Calculated properties

BaMgS$_{2}$ (Pmmn), (001) surface plane, 9.4 Å thick layer by HISS → electron affinity 1.70 eV
CoPTe (P2$_{1}$3), (001) surface plane, 11.5 Å thick layer by r2SCAN → electron affinity 4.65 eV